First-principles data

PBEsol ΔSCF on r2SCAN+rVV10 geometries predicts that an N atom (bonded to 2 H and C, and to Hf of the surface; donating an H bond to O) of intact adsorbed MeNH2 on hydroxylated monoclinic HfO2(-111) surface (2.3 terminal OH/nm², 2.3 bridging OH/nm²) (adsorbed at a surface density of 0.76 × 10¹⁴ per cm²) (remark: not checked against measurements) has a core-level N 1s binding-energy shift (relative to N bonded to 2 H and C in gaseous MeNH2) of -0.45 eV.
r2SCAN ΔSCF on r2SCAN+rVV10 geometries predicts that an N atom (in NO; bonded to O, and to C of the surface) of reacted NO (turned into CH3NO (with CH3 from the slab, on Si)) on SiO2 (amorphous, Si-CH3 coverage 4.1 nm⁻²) (adsorbed at a surface density of 0.69 × 10¹⁴ per cm²) (remark: not checked against measurements; one small patch, and a learned potential made the glass; other products may be lower; less sure, as electrons probably drifted into a level that the hole pulls down; about the mean of a spin-split line) has a XPS chemical shift of N 1s vs. N bonded to 3 H in NH3(g) of 0.39 eV and a N 1s core-level shift minus its initial-state part, relative to N bonded to 3 H in gas-phase NH3 of -1.87 eV.
r2SCAN ΔSCF gives a nearest-neighbor Ga_Al–N_i pair in AlN (charge -3, atom: N with 5 Al at 1.77 to 2.03 Å, part of the defect) (remark: such values missed their lab check) a N 1s binding energy shift with respect to the pristine bulk of -3.76 eV, an initial-state term of ΔEB(N 1s) (defective minus perfect crystal) of -3.64 eV and a screening contribution to the N 1s binding-energy shift with respect to the pristine crystal of -0.12 eV.
PBEsol ΔSCF on HSE06 geometries gives an N atom (bonded to 2 H at 1.03 to 1.04 Å, 1 Si at 1.79 Å and 1 Ga at 1.99 Å; bonded to the added H; 1.2 Å into the amorphous Si3N4 from the interface at the metal face (0001) of Al0.25Ga0.75N) at interstitial H (charge +1; 1.8 Å into the amorphous Si3N4 from the interface at the metal face (0001) of Al0.25Ga0.75N) in a stack of Si3N4 on the polar faces of Al0.25Ga0.75N (remark: atoms' shifts narrowly missed their lab check; one small model of the interface; includes a wider rearrangement of the stack; a bond of the stack has broken; not converged with the cell's size) a defect-induced shift in the N 1s binding energy of the same atom of 0.05 eV and an initial-state component of the N 1s CLS vs. the same atom in the defect-free cell of -0.49 eV.
r2SCAN ΔSCF on r2SCAN+rVV10 geometries gives an N atom (bonded to 2 C and Ta; N-C 1.45 Å, N-Ta 1.98 Å) of intact adsorbed Ta(NMe2)5 on clean (001)-oriented C54 TiSi2 surface (adsorbed at a surface density of 0.64 × 10¹⁴ per cm²) (remark: not checked against measurements; the thin slab distorts; the surface is metastable, as it has a lower form; at best metastable, as a reacted form is lower; the hole is probably overscreened in this small cell; a charge-transfer final state, so the main line may lie higher) a core-level N 1s binding-energy shift (relative to N bonded to 2 C and Ta in gaseous Ta(NMe2)5, 1.45, 1.45 and 1.98 Å from its heavy neighbours, after adding the adsorbate-free surface's work function) of -0.12 eV and a final-state (screening) part of the N 1s shift (relative to N bonded to 2 C and Ta in gaseous Ta(NMe2)5, 1.45, 1.45 and 1.98 Å from its heavy neighbours, after adding the adsorbate-free surface's work function) of -1.08 eV.
r2SCAN ΔSCF on r2SCAN+rVV10 geometries predicts that an N atom (in C2H6N; bonded to 2 C, and to Si of the surface) of reacted Ti(NMe2)4 (split into C6H18N3Ti (on N and Si) and C2H6N (on Si)) on bare (0001) face of beta-Si3N4 (adsorbed at a surface density of 0.67 × 10¹⁴ per cm²) (remark: not checked against measurements; the surface is metastable, as it has a lower form; other products may be lower) has a N 1s photoemission binding-energy shift ΔEb from the N site bonded to 2 C and Ti in an isolated TDMAT molecule of 0.98 eV, an initial-state part of the N 1s shift (relative to N bonded to 2 C and Ti in gaseous Ti(NMe2)4) of 1.80 eV and a final-state (screening) part of the N 1s shift (relative to N bonded to 2 C and Ti in gaseous Ti(NMe2)4) of -0.82 eV.
PBEsol ΔSCF on r2SCAN+rVV10 geometries predicts that an N atom (bonded to 2 C and Si, and to Al of the surface; N-C 1.50 Å, N-Si 1.82 Å, N-surface Al 2.10 Å) of intact adsorbed SiMe2(NMe2)2 on amorphous Al2O3 with 7.2 F per nm² (coverage 0.90 per nm²) (remark: not checked against measurements; one small patch, and a learned potential made the glass; the surface is metastable, as it has a lower form) has a N 1s XPS chemical shift vs. N bonded to 2 C and one Si in gas-phase BDMADMS of 2.85 eV.
r2SCAN ΔSCF on r2SCAN+rVV10 geometries predicts that an N atom (bonded to 2 C and Si, and to La of the surface; one of 2 alike) of intact adsorbed SiMe2(NMe2)2 on unfunctionalized (0001) face of hexagonal La2O3 (adsorbed at a surface density of 0.83 × 10¹⁴ per cm²) (remark: not checked against measurements; a little less sure, as it converged slowly) has a N 1s XPS chemical shift vs. N bonded to 2 C and one Si in gas-phase BDMADMS of -1.62 eV and a N 1s ΔEB, final-state part (ref. N bonded to 2 C and 1 Si in SiMe2(NMe2)2 gas) of -1.40 eV.